DFT results

When the WC-type MoP (11-20) surface (8.0 Å thick film) is calculated with r²SCAN, the mean NN distance is 2.410 Å, the separation of the film's two opposite outermost atomic planes is 6.681 Å and the shortest nearest-neighbor distance is 2.377 Å.
When Sn2GeSiO8 (C2) is calculated with PBE+D3, the theoretical largest gap near E_F is 2.440 eV and the theoretical occupied-unoccupied gap is 2.440 eV.
When a neutral Ga vacancy (site 5 of 5) in Ga5Al2P2As5 (Cm) (42-atom cell, from the pure elements) is calculated with revPBE+D3(BJ) (remark: doubtful: it includes the strain energy of another functional's geometry), the defect formation energy is 4.42 eV.
When V_Y (q = 0) in NaYS2 (R-3m) (28-site supercell) is calculated with r²SCAN, the mean outward relaxation of the nearest neighbours around the defect is 0.058 Å and the maximum host-atom displacement Δr_max is 0.105 Å.
When the β-Co (001) surface (8.7 Å thick film) is calculated with GGA-PBEsol, the surface energy is 2.93 J/m². In experiments on Co (Fm-3m), the mean surface energy is 1.95 J/m² (solid at melting point).
We ran GGA-PBEsol on the ZrTiO4 (100) surface (C2/m) (18.2 Å thick film) and found that its CBM depth below vacuum is 4.30 eV.
We ran GGA-PBE on the Fe2CoNi (100) surface (Imm2) (6.2 Å thick film) and found that its work function φ is 4.24 eV.
When W_S (q = 0) (next to 1 Mo and 2 W) in W3MoS4Se4 (Pmm2) (24-site supercell) is calculated with rev-vdW-DF2, the net spin magnetic moment per cell is 2.001 μ_B and the largest single-site spin moment (m_max) is 1.229 μ_B.